Simulation summary

compound & symmetry & method & remark & energy of formation [eV/atom] \\
\hline
Nb3 S8 Sn1 & P-3m1 & PBEsol & doubtful: it includes the strain energy of another functional's geometry & -0.86 \\
KRbO & P4/nmm & PBEsol & - & -0.92 \\
Mg1 Se3 Te2 Zn4 & Cm & PBEsol+D3 & doubtful: it includes the strain energy of another functional's geometry & -0.61 \\
Hg2 Mg4 S3 Te3 & P1 & PBEsol+D3 & - & -0.84 \\
C1 N1 Ta4 & P-3m1 & HSE06 & - & -0.86 \\
Cu2GeSe2Te & Imm2 & PET-MAD-S 1.6 (machine-learned potential) & - & -0.24 \\
Ga3 Hf2 W1 & R-3m & LDA & - & -0.38 \\
Hf1 Ir6 Ru1 & P4/mmm & MACE-MPA-0 (machine-learned potential) & - & -0.37 \\
ZrZnGa2 & P4/mmm & PBEsol & - & -0.54 \\
Mo2 S4 Se2 Ti1 & P-3m1 & LDA & doubtful: it includes the strain energy of another functional's geometry & -0.88 \\
Hf2 Se6 Zr1 & Cm & optB88-vdW & doubtful: it includes the strain energy of another functional's geometry & -1.31 \\
Cu6 S8 Sn1 W1 & F-43m & PBEsol & - & -0.43 \\